1. A15 V3Ir: BLYP lattice constant a 4.838 Å [expt.: a = 4.786 Å (Cr3Si type)]
2. ZrPt [Cmcm]: vdW-DF3-opt2 lattice constant a 3.425 Å, lattice constant b 10.354 Å, lattice constant c 4.286 Å